1. Cu native-oxide surrogate, Cu2O(100) with 5.6 bridging OH per square nanometer, reaction C2H5O* + H2 → EtOH + H* at a full inhibitor layer of ethanol (bound by EtOH + OH* → C2H5O* + H2O; 5.6 per nm²), 1.43 nm² supercell: optB88-vdW//r²SCAN+rVV10 (remark: r2SCAN+rVV10 missed its lab check on layers' densities and losses; the gaseous product is hardly bound there) reaction energy (from the separated reactants to the adsorbed products) 0.78 eV
2. the reaction CH2CHCH* → C2H2* + CH2* on Si-terminated IrSi(011) (axes b < a < c): rev-vdW-DF2 (remark: not checked against measurements) reaction energy (each species adsorbed separately) 0.60 eV
3. amorphous Al2O3 with 7.2 OH per nm², reaction OH* + PhSH → SPh* + H2O (PhSH = benzenethiol), 1.11 nm² cell: rev-vdW-DF2//r²SCAN+rVV10 (remark: not checked against measurements; one patch of a glass that a learned potential made; the slab has a lower form) reaction energy (from the separated reactants to the adsorbed products) -0.35 eV, reaction energy (from the separated reactants to the separated products) 0.04 eV, reaction energy (from the separated reactants to the separated products, with the surface annealed) -0.05 eV, desorption energy of the gaseous product 0.39 eV
4. 1,3-CHD_ads → cyclo[CH2CHCHCHCHCH]_ads + H_ads on the (0001) facet of Ru, chd: 1,3-cyclohexadiene: RPBE//rev-vdW-DF2 (remark: not checked against measurements) reaction energy (each species adsorbed separately) -0.64 eV
5. elementary step Rh(CH3C(O)CHC(CH2)O)(CO)2* → Rh(CO)2* + CH3C(O)CHC(CH2)O* over the Rh(211) slab: r²SCAN+rVV10//rev-vdW-DF2 (remark: this method puts whole depositions too far uphill; the slab's lower magnetic state isn't used) reaction energy (each species adsorbed separately) -0.25 eV
6. the reaction Ru(Me-amd)2(CO)* → Ru(Me-amd)2* + CO* on Al-terminated RuAl(100), Me-amd: N,N'-dimethylacetamidinate: rev-vdW-DF2 (remark: this method puts whole depositions too far uphill) reaction energy (each species adsorbed separately) 1.56 eV
7. CH3C(C)CH2(a) → CH3C(C)CH(a) + H(a) on the Ir(111) facet: r²SCAN+rVV10//rev-vdW-DF2 (remark: not checked against measurements) reaction energy (each species adsorbed separately) -0.04 eV
8. model native oxide of W: a-WO3, 4.1 OH nm⁻², reaction C2H5O* → C2H4 + O* + H* at a full inhibitor layer of ethanol (bound by EtOH + OH* → C2H5O* + H2O; 3.4 per nm²), 1.46 nm² supercell: rev-vdW-DF2//r²SCAN+rVV10 (remark: r2SCAN+rVV10 missed its lab check on layers' densities and losses; may be too low, as electrons probably enter the slab's coarsely sampled conduction band; one patch of a glass that a learned potential made) reaction energy (to the adsorbed products) 0.69 eV, reaction energy (to the separated products) 0.97 eV, desorption energy of the gaseous product 0.27 eV
9. Ti(CH3)Cl2* + AlH3Cl* → TiH(CH3)Cl2* + AlH2Cl* on Al3Ti(110) (Al termination): RPBE//rev-vdW-DF2 (remark: this method puts whole depositions too far uphill) reaction energy (each species adsorbed separately) -0.53 eV
10. the reaction Al(CH3)I* → Al(CH3)* + I* on Mo(110): rev-vdW-DF2 (remark: this method puts whole depositions too far uphill; an adsorbate has partly split; a pose with a barely broken bond is lower) reaction energy (each species adsorbed separately) -0.30 eV
11. amorphous SiO2 surface with an OH density of 4.1 nm⁻², reaction [C2H3O2]* + HfCp(NMe2)3 → NMe2* + [C2H3O2]Hf(C5H5)(NMe2)2 (HfCp(NMe2)3 = (cyclopentadienyl)tris(dimethylamido)hafnium) at a full inhibitor layer of acetic acid (bound by AcOH + OH* → C2H3O2* + H2O; 3.4 per nm²), less one molecule per cell,, 1.45 nm² supercell: HSE06-D3(BJ)//r²SCAN+rVV10 (remark: not checked against measurements; one patch of a glass that a learned potential made; the separated products may be too high; the slab has a lower form) reaction energy (from the separated reactants to the separated products) -0.34 eV
12. amorphous HfO2 surface with an OH density of 6.7 nm⁻², reaction O-H* + Hf(MeCp)2Me2 → O-Hf(MeCp)2Me* + CH4 (Hf(MeCp)2Me2 = dimethylbis(methylcyclopentadienyl)hafnium) at a full inhibitor layer of (dimethylamino)trimethylsilane (bound by SiMe3(NMe2) + H* → SiC3H9* + C2H7N; 2.5 per nm²), less one molecule per cell,, 1.19 nm² supercell: HSE06-D3(BJ)//r²SCAN+rVV10 (remark: not checked against measurements; one patch of a glass that a learned potential made; other bonds change too) reaction energy (from the separated reactants to the adsorbed products) -2.62 eV, reaction energy (from the separated reactants to the separated products) -2.45 eV
13. MoI3_ads → MoI2_ads + I_ads on silicon-terminated tetragonal MoSi2(112): RPBE//rev-vdW-DF2 (remark: this method puts whole depositions too far uphill) reaction energy (each species adsorbed separately) -0.44 eV
14. bare Cu(111), reaction Ta(NMe2)5 → Ta(NMe2)4* + NMe2* (Ta(NMe2)5 = pentakis(dimethylamido)tantalum), 0.88 nm² cell: optB88-vdW//r²SCAN+rVV10 (remark: not checked against measurements) reaction energy (from the separated reactants to the adsorbed products) -0.61 eV
15. MoCl* → Mo* + Cl* on Si-terminated Mo5Si3(110): optB88-vdW//rev-vdW-DF2 (remark: this method puts whole depositions too far uphill) reaction energy (each species adsorbed separately) 0.61 eV
16. H/Si(110) surface, H-covered everywhere but the reaction site, reaction InCl3(g) → InCl2* + Cl* (dissociative adsorption) at two bonded surface atoms (bare Si and bare Si), 1.25 nm² surface cell: rev-vdW-DF2//r²SCAN+rVV10 (remark: not checked against measurements) reaction energy (from the separated reactants to the product) -2.88 eV
17. CH* + NH* formation from CHNH* on the (10-11) plane of ε-TaN with a terminating N layer: r²SCAN+rVV10//rev-vdW-DF2 (remark: not checked against measurements) reaction energy (each species adsorbed separately) -0.86 eV
18. clean W(110), reaction Mo(CO)6 → Mo(CO)6* (between the inhibitors) at a full inhibitor layer of isopropanol (bound by iPrOH → C3H7O* + ½ H2; 4.0 per nm²), less one molecule per cell,, 1.48 nm² supercell: optB88-vdW//r²SCAN+rVV10 (remark: not checked against measurements; the inhibitors move aside, over an unknown barrier) reaction energy (from the separated reactants to the adsorbed products) -3.61 eV
19. dissociation of adsorbed PCH3 into CH3* and P* on Al-terminated θ-CuAl2(001): r²SCAN+rVV10//rev-vdW-DF2 (remark: not checked against measurements) reaction energy (each species adsorbed separately) -0.37 eV
20. the reaction Ti(CH3)(NH3)Cl3* → Ti(NH3)Cl3* + CH3* on N/Ti-terminated TiN(100): optB88-vdW//rev-vdW-DF2 (remark: this method puts whole depositions too far uphill) reaction energy (each species adsorbed separately) 0.66 eV
21. the reaction Si3H8* → SiH3SiH2* + SiH3* on Ni/Si-terminated NiSi(111) precovered with 2.6 Si per nm², 1.16 nm² cell: optB88-vdW//rev-vdW-DF2 (remark: not checked against measurements) reaction energy (each species adsorbed separately) -0.95 eV
22. reaction Ni(CH3N(CH3)CH2C(CH3)O)(dmap)* → Ni(dmap)* + CH3N(CH3)CH2C(CH3)O* on Ni-terminated δ-Ni2Si(100) (axes b < a < c), dmap: 1-dimethylamino-2-propoxide: RPBE//rev-vdW-DF2 (remark: this method puts whole depositions too far uphill) reaction energy (each species adsorbed separately) -1.20 eV
23. amorphous Si3N4 film surface with NH2 and NH site densities of 4.3 and 4.3 nm⁻², respectively, reaction N-H* + SiH2(NEt2)2 → N-SiH2(NEt2)* + HNEt2 (SiH2(NEt2)2 = bis(diethylamino)silane), 2.33 nm² supercell: r²SCAN+rVV10 (remark: not checked against measurements; its edge-sharing tetrahedra may be unusually reactive; one patch of a glass that a learned potential made; the slab has a lower form) reaction energy (from the separated reactants to the adsorbed products) -0.89 eV, reaction energy (from the separated reactants to the separated products) -0.56 eV, desorption energy of the gaseous product 0.33 eV
24. breakup of surface-bound SiHCl3 into surface-bound SiCl3 and H fragments on (021)-oriented, Si-terminated C49 TiSi2 (crystal axes chosen so that a < c < b): optB88-vdW//rev-vdW-DF2 (remark: not checked against measurements) reaction energy (each species adsorbed separately) -0.80 eV